r2SCAN+rVV10 predicts that HBr-treated amorphous HfO2 (bare before treatment, 5.0 HBr/nm² adsorbed) (1.20 nm² cell) (remark: a rebuilt layer, which a real surface needn't reach; from a provisional projection; one patch of a glass that a learned potential made) has a mean ICOHP of the intact O–Hf back bonds before modification, for surface O bonded to 1 H of the added atoms of -5.34 eV and a ⟨ICOHP⟩ of intact O–Hf backbonds, after modification, surface O with 1 added H of -3.51 eV.